First-principles data

| Crystal | Space group | Functional | Result |
|---|---|---|---|
| orthorhombic Co5IrGa6 | No. 65 | DFT-r2SCAN | site moments (Ir) -0.04 μB |
| Sr2Ni2Ge | R-3m | r²SCAN+rVV10 | volume 26.2 Å³ per atom |
| orthorhombic Y3In2Al | No. 65 | DFT-r2SCAN | resistivity times mean free path along worst axis 26.5 ×10⁻¹⁶ Ω m² |
| triclinic C34H35N3O2 | No. 1 | r²SCAN+rVV10 | mean Bader charge (C) 0.12 e; mean Bader charge (H) 0.06 e; mean Bader charge (O) -1.23 e; mean Bader charge (N) -1.15 e |
| tetragonal CaRuPF | No. 129 | DFT-r2SCAN | elastic constant (C11) 193 GPa; elastic constant (C12) 89.3 GPa; elastic constant (C13) 64.0 GPa; elastic constant (C33) 112 GPa; elastic constant (C44) 36.8 GPa; elastic constant (C66) 98.7 GPa |
| trigonal NaLaCu2P2 | No. 164 | DFT-r2SCAN | permittivity at 633 nm (ε1) 8.7; permittivity at 633 nm (ε2) 15 |
| orthorhombic AgCrO4 | No. 63 | DFT-r2SCAN | net moment 0.00 μB per atom |
| AgBiMnCl6 | P-31c | r²SCAN+U+rVV10 | sizes of spin moments (with spin-orbit coupling, Mn) 4.49 μB |